YZr2TaO8 (P2/c) by a calculation of effective masses (r2SCAN on HSE06's structure, without spin-orbit coupling) → lowest hole effective mass in any crystal direction 0.74 m₀, hole effective mass in the heaviest direction 41.1 m₀, energy separation to the next band at the valence band maximum 0.19 eV, minimum energy separation to the next conduction band for states near the CBM 0.24 eV, minimum energy spacing between the highest and second-highest valence bands near the band edge 0.05 eV, energy separation between the CBM and the opposite-spin conduction band edge 0.00 eV
MgBe2N2 (P-3m1, trigonal) by a calculation of effective masses (r2SCAN on HSE06's structure, without spin-orbit coupling) → lowest hole effective mass in any crystal direction 1.02 m₀, hole effective mass in the heaviest direction 2.89 m₀, energy separation to the next band at the valence band maximum 0.00 eV, minimum energy separation to the next conduction band for states near the CBM 2.06 eV, minimum energy spacing between the highest and second-highest valence bands near the band edge 0.00 eV
CuInGe2P4 (I-4) by a calculation of effective masses (r2SCAN on HSE06's structure, without spin-orbit coupling) → lowest hole effective mass in any crystal direction 0.29 m₀, hole effective mass in the heaviest direction 0.44 m₀, energy separation to the next band at the valence band maximum 0.14 eV, minimum energy separation to the next conduction band for states near the CBM 0.13 eV, minimum energy spacing between the highest and second-highest valence bands near the band edge 0.06 eV, energy separation between the CBM and the opposite-spin conduction band edge 0.00 eV
ZnAlSbSe (Pmn2_1, orthorhombic) by a calculation of effective masses (r2SCAN on HSE06's structure, without spin-orbit coupling) → lowest hole effective mass in any crystal direction 0.13 m₀, hole effective mass in the heaviest direction 11.7 m₀, energy separation to the next band at the valence band maximum 1.04 eV, minimum energy separation to the next conduction band for states near the CBM 0.49 eV, minimum energy spacing between the highest and second-highest valence bands near the band edge 0.47 eV, direction-averaged effective mass of electrons or holes, whichever is heavier (r2SCAN) 0.33 m₀
RbKPb2O3 (R32, rhombohedral) by a calculation of effective masses (r2SCAN on HSE06's structure, without spin-orbit coupling) → lowest hole effective mass in any crystal direction 0.41 m₀, hole effective mass in the heaviest direction 0.90 m₀, energy separation to the next band at the valence band maximum 1.36 eV, minimum energy separation to the next conduction band for states near the CBM 0.00 eV, minimum energy spacing between the highest and second-highest valence bands near the band edge 1.27 eV
cubic calcium titanium oxide (Pm-3m, cubic) by a calculation of effective masses (r2SCAN on HSE06's structure, without spin-orbit coupling) → lowest hole effective mass in any crystal direction 1.79 m₀, hole effective mass in the heaviest direction 1.79 m₀, energy separation to the next band at the valence band maximum 0.00 eV, minimum energy separation to the next conduction band for states near the CBM 0.00 eV, minimum energy spacing between the highest and second-highest valence bands near the band edge 0.00 eV
ordered Ge0.75Si0.25O2 (Cmmm, orthorhombic) by a calculation of effective masses (r2SCAN on HSE06's structure, without spin-orbit coupling) → lowest hole effective mass in any crystal direction 1.21 m₀, hole effective mass in the heaviest direction 1.93 m₀, energy separation to the next band at the valence band maximum 0.82 eV, minimum energy separation to the next conduction band for states near the CBM 2.93 eV, minimum energy spacing between the highest and second-highest valence bands near the band edge 0.75 eV
CuAlSn2P4 (I-42m, tetragonal) by a calculation of effective masses (r2SCAN on HSE06's structure, without spin-orbit coupling) → lowest hole effective mass in any crystal direction 0.50 m₀, hole effective mass in the heaviest direction 0.53 m₀, energy separation to the next band at the valence band maximum 0.02 eV, minimum energy separation to the next conduction band for states near the CBM 1.46 eV, minimum energy spacing between the highest and second-highest valence bands near the band edge 0.00 eV, direction-averaged effective mass of electrons or holes, whichever is heavier (r2SCAN) 0.52 m₀
GaSeCl (Pca2_1, orthorhombic) by a calculation of effective masses (r2SCAN on HSE06+D3's structure, without spin-orbit coupling) → lowest hole effective mass in any crystal direction 0.79 m₀, hole effective mass in the heaviest direction 4.65 m₀, energy separation to the next band at the valence band maximum 0.09 eV, minimum energy separation to the next conduction band for states near the CBM 0.36 eV, minimum energy spacing between the highest and second-highest valence bands near the band edge 0.00 eV
NaSrAs (Pnma, orthorhombic) by a calculation of effective masses (r2SCAN on HSE06+D3's structure, without spin-orbit coupling) → lowest hole effective mass in any crystal direction 0.41 m₀, hole effective mass in the heaviest direction 2.54 m₀, energy separation to the next band at the valence band maximum 0.03 eV, minimum energy separation to the next conduction band for states near the CBM 0.00 eV, minimum energy spacing between the highest and second-highest valence bands near the band edge 0.00 eV, direction-averaged effective mass of electrons or holes, whichever is heavier (r2SCAN) 0.79 m₀
SrMgGe2O6 (R3, rhombohedral) by a calculation of effective masses (r2SCAN on HSE06's structure, without spin-orbit coupling) → lowest hole effective mass in any crystal direction 3.14 m₀, hole effective mass in the heaviest direction 10.91 m₀, energy separation to the next band at the valence band maximum 0.23 eV, minimum energy separation to the next conduction band for states near the CBM 3.00 eV, minimum energy spacing between the highest and second-highest valence bands near the band edge 0.02 eV
cubic CdO2 (Pa-3) by a calculation of effective masses (r2SCAN on HSE06's structure, without spin-orbit coupling) → lowest hole effective mass in any crystal direction 1.24 m₀, hole effective mass in the heaviest direction 1.24 m₀, energy separation to the next band at the valence band maximum 0.00 eV, minimum energy separation to the next conduction band for states near the CBM 1.42 eV, minimum energy spacing between the highest and second-highest valence bands near the band edge 0.00 eV, energy separation between the CBM and the opposite-spin conduction band edge 0.00 eV
CsNaCd3O4 (Cm, monoclinic) by a calculation of effective masses (r2SCAN on HSE06's structure, without spin-orbit coupling) → lowest hole effective mass in any crystal direction 1.32 m₀, hole effective mass in the heaviest direction 15.24 m₀, energy separation to the next band at the valence band maximum 0.09 eV, minimum energy separation to the next conduction band for states near the CBM 3.50 eV, minimum energy spacing between the highest and second-highest valence bands near the band edge 0.03 eV
AgScSe2 (R-3m, rhombohedral) by a calculation of effective masses (r2SCAN on HSE06's structure, without spin-orbit coupling) → lowest hole effective mass in any crystal direction 0.29 m₀, hole effective mass in the heaviest direction 0.74 m₀, energy separation to the next band at the valence band maximum 0.00 eV, minimum energy separation to the next conduction band for states near the CBM 1.07 eV, minimum energy spacing between the highest and second-highest valence bands near the band edge 0.00 eV, energy separation between the CBM and the opposite-spin conduction band edge 0.00 eV
ordered CdSiSb0.5As1.5 (C2, monoclinic) by a calculation of effective masses (r2SCAN on HSE06's structure, without spin-orbit coupling) → lowest hole effective mass in any crystal direction 0.13 m₀, hole effective mass in the heaviest direction 0.63 m₀, energy separation to the next band at the valence band maximum 0.25 eV, minimum energy separation to the next conduction band for states near the CBM 0.66 eV, minimum energy spacing between the highest and second-highest valence bands near the band edge 0.18 eV, energy separation between the CBM and the opposite-spin conduction band edge 0.00 eV
CaSnI4 (Pmm2, orthorhombic) by a calculation of effective masses (r2SCAN on HSE06+D3's structure, without spin-orbit coupling) → lowest hole effective mass in any crystal direction 0.34 m₀, hole effective mass in the heaviest direction 0.89 m₀, energy separation to the next band at the valence band maximum 1.04 eV, minimum energy separation to the next conduction band for states near the CBM 1.26 eV, minimum energy spacing between the highest and second-highest valence bands near the band edge 0.88 eV, energy separation between the CBM and the opposite-spin conduction band edge 0.00 eV
YTiSbO6 (P312, trigonal) by a calculation of effective masses (r2SCAN on HSE06's structure, without spin-orbit coupling) → lowest hole effective mass in any crystal direction 2.42 m₀, hole effective mass in the heaviest direction 9.71 m₀, energy separation to the next band at the valence band maximum 0.31 eV, minimum energy separation to the next conduction band for states near the CBM 0.58 eV, minimum energy spacing between the highest and second-highest valence bands near the band edge 0.00 eV, energy separation between the CBM and the opposite-spin conduction band edge 0.00 eV
ordered W0.25Mo0.75Se0.5S1.5 (P-6m2, hexagonal) by r2SCAN+D4 → lowest hole effective mass in any crystal direction 0.54 m₀, hole effective mass in the heaviest direction 34.65 m₀, energy separation to the next band at the valence band maximum 0.88 eV, average in-plane hole effective mass 0.54 m₀
HgSc2O4 (Fd-3m, cubic) by a calculation of effective masses (r2SCAN on HSE06's structure, without spin-orbit coupling) → lowest hole effective mass in any crystal direction 1.51 m₀, hole effective mass in the heaviest direction 1.51 m₀, energy separation to the next band at the valence band maximum 0.00 eV, minimum energy separation to the next conduction band for states near the CBM 2.19 eV, minimum energy spacing between the highest and second-highest valence bands near the band edge 0.00 eV, energy separation between the CBM and the opposite-spin conduction band edge 0.00 eV
Li3AgSe2 (Ibam, orthorhombic) by a calculation of effective masses (r2SCAN on HSE06's structure, without spin-orbit coupling) → lowest hole effective mass in any crystal direction 0.53 m₀, hole effective mass in the heaviest direction 0.93 m₀, energy separation to the next band at the valence band maximum 0.24 eV, minimum energy separation to the next conduction band for states near the CBM 0.04 eV, minimum energy spacing between the highest and second-highest valence bands near the band edge 0.18 eV
BeS (beryllium sulphide) (P4_2/mnm, tetragonal) by a calculation of effective masses (r2SCAN on HSE06's structure, without spin-orbit coupling) → lowest hole effective mass in any crystal direction 0.59 m₀, hole effective mass in the heaviest direction 1.50 m₀, energy separation to the next band at the valence band maximum 0.19 eV, minimum same-k energy spacing from the lowest conduction band to the next near the conduction band minimum in r²SCAN 2.26 eV, minimum energy spacing between the highest and second-highest valence bands near the band edge 0.00 eV
anti-PbCl2-type caesium selenide by a calculation of effective masses (r2SCAN on HSE06+D3's structure, without spin-orbit coupling) → lowest hole effective mass in any crystal direction 1.61 m₀, hole effective mass in the heaviest direction 3.80 m₀, energy separation to the next band at the valence band maximum 0.06 eV, minimum energy separation to the next conduction band for states near the CBM 0.16 eV, minimum energy spacing between the highest and second-highest valence bands near the band edge 0.00 eV
YInSb2O8 (P2/c) by a calculation of effective masses (r2SCAN on HSE06's structure, without spin-orbit coupling) → lowest hole effective mass in any crystal direction 3.82 m₀, hole effective mass in the heaviest direction 23.22 m₀, energy separation to the next band at the valence band maximum 0.27 eV, minimum energy separation to the next conduction band for states near the CBM 1.77 eV, minimum energy spacing between the highest and second-highest valence bands near the band edge 0.03 eV, energy separation between the CBM and the opposite-spin conduction band edge 0.00 eV
ordered Mg0.5Cd0.5S (P3m1, trigonal) by a calculation of effective masses (r2SCAN on HSE06's structure, without spin-orbit coupling) → lowest hole effective mass in any crystal direction 0.92 m₀, hole effective mass in the heaviest direction 4.54 m₀, energy separation to the next band at the valence band maximum 0.00 eV, minimum same-k energy spacing from the lowest conduction band to the next near the conduction band minimum in r²SCAN 1.79 eV, minimum energy spacing between the highest and second-highest valence bands near the band edge 0.00 eV
LaTaON2 (Imma) by a calculation of effective masses (r2SCAN on HSE06's structure, without spin-orbit coupling) → lowest hole effective mass in any crystal direction 0.87 m₀, hole effective mass in the heaviest direction 5.06 m₀, energy separation to the next band at the valence band maximum 0.21 eV, minimum energy separation to the next conduction band for states near the CBM 0.08 eV, minimum energy spacing between the highest and second-highest valence bands near the band edge 0.13 eV, energy separation between the CBM and the opposite-spin conduction band edge 0.00 eV
HgAl2O4 (Fd-3m, cubic) by a calculation of effective masses (r2SCAN on HSE06's structure, without spin-orbit coupling) → lowest hole effective mass in any crystal direction 1.16 m₀, hole effective mass in the heaviest direction 1.16 m₀, energy separation to the next band at the valence band maximum 0.00 eV, minimum energy separation to the next conduction band for states near the CBM 2.96 eV, minimum energy spacing between the highest and second-highest valence bands near the band edge 0.00 eV, energy separation between the CBM and the opposite-spin conduction band edge 0.00 eV
InGaO3 (R3c) by a calculation of effective masses (r2SCAN on HSE06's structure, without spin-orbit coupling) → lowest hole effective mass in any crystal direction 2.35 m₀, hole effective mass in the heaviest direction 2.55 m₀, energy separation to the next band at the valence band maximum 0.22 eV, minimum same-k energy spacing from the lowest conduction band to the next near the conduction band minimum in r²SCAN 3.44 eV, minimum energy spacing between the highest and second-highest valence bands near the band edge 0.00 eV